DFT results

crystal & symmetry & functional & remark & result \\
\hline
BiSn2Te & R-3m & PBEsol & - & density 7.81 g/cm³; energy above competing phases 65 meV/atom; states at Fermi level 0.65 per eV per atom \\
FeLi3O4 & I-43m & r2SCAN+U & - & net moment 0.00 μB/atom \\
Al2Mn & I4/mmm & r2SCAN & - & density 4.27 g/cm³; cohesive energy 3.69 eV/atom \\
CuTiSi & I4/mmm & r2SCAN & - & volume 13.7 Å³/atom \\
SnAl3MgN5 (001) surface & P2_1 & r2SCAN & may be polar & surface energy 2.08 J/m2 \\
V36Au12C25 & Cm & r2SCAN & - & density 8.97 g/cm³; energy above competing phases 26 meV/atom; cohesive energy 5.99 eV/atom; states at Fermi level 0.52 per eV per atom \\
Cr3Se5 & P2/m & r2SCAN & - & largest atomic moment 3.22 μB; magnetisation 0.00 T; size of the spin polarisation at Fermi level 0.00 %; lead of parallel spins over the best other order -14 meV per magnetic atom \\
LiBiZnO6S & Pnma & PBEsol & - & volume 12.4 Å³/atom \\
InCd5Cu12BiGe5Te24 & C2 & HSEsol & - & energy of formation -0.25 eV/atom \\
MgRhCuSn & F-43m & r2SCAN & - & energy of formation -0.32 eV/atom \\
Ti4GaC2Bi2 & P6_3/mmc & r2SCAN & - & energy of formation -0.66 eV/atom \\
tetragonal thallium indium selenide & - & an optimally tuned hybrid (PBE-based) & - & tuned share of exact exchange at short range 26.3 %; spread of the Wannier function that it's tuned on 3.32 Å² \\